First-principles data

hexagonal WC (space group P-6m2, no. 187) by r2SCAN -> volumetric mass density 15.61 g/cc, energy above the convex hull of competing phases -172 meV atom⁻¹, atomization energy per atom 7.97 eV atom⁻¹, electronic density of states at the Fermi level N(EF) 0.14 per eV per atom [measured: density = 15.8 g/cm³ (hexagonal, X-ray density), cohesive energy = 8.31 eV per atom (hexagonal, atomization energy from thermochemical data at 298 K)]
orthorhombic VOF (space group Pmn2_1, no. 31) by r2SCAN+U -> volumetric mass density 4.33 g/cc, energy above the convex hull of competing phases 8 meV atom⁻¹ [measured: VOF (rutile, P42/mnm): density = 4.46 g/cm³ (directly observed density)]
monoclinic Sr2ZnMoO6 (space group P2_1/c, no. 14) by r2SCAN -> volumetric mass density 5.78 g/cc, energy above the convex hull of competing phases 2 meV atom⁻¹, atomization energy per atom 5.37 eV atom⁻¹
monoclinic In3Se2S2 (space group C2/m, no. 12) by r2SCAN -> volumetric mass density 5.60 g/cc, energy above the convex hull of competing phases 54 meV atom⁻¹, atomization energy per atom 3.26 eV atom⁻¹, electronic density of states at the Fermi level N(EF) 0.17 per eV per atom